Within PBEsol, Ge(111) terminated with 2/3 CH$_{3}$ and 1/3 H under +1% strain is found to have a surface grafting energy of 0.305 eV per site. (2/3 CN + 1/3 H)/3C-SiC(111) (C face, ε = −0.5%) was studied in VASP (PBE), where its surface grafting energy equals 0.433 eV per site. Within our DFT code (LDA), Si(111) with coverages θ_As = 2/3 and θ_H = 1/3 at strain ε = +1.4% is found to have a surface grafting energy of -0.210 eV per site, an ionisation potential of 5.10 eV and an EA of 4.72 eV. the 1:1:1 Br/Cl/NC-terminated Si(111) surface was studied in PBEsol, where its surface grafting energy equals -0.540 eV per site. ⅔ CH3 + ⅓ SiH3 on Si(111) at +3% strain was studied in our DFT code (LDA), where its surface grafting energy equals 0.121 eV per site and its ionisation potential equals 4.26 eV. Within PBEsol, CF$_{3}$/As-modified Ge(111) (θ_CF$_{3}$ = 2/3, θ_As = 1/3) is found to have a surface grafting energy of 0.469 eV per site. Within PBEsol, (2/3 CN + 1/3 Sb)/3C-SiC(111) (Si face, ε = −1.5%) is found to have a surface grafting energy of 0.496 eV per site. Br adsorbed on the Si-terminated 3C-SiC(111) surface strained by −2% was studied in our DFT code (LDA), where its surface grafting energy equals 0.195 eV per site.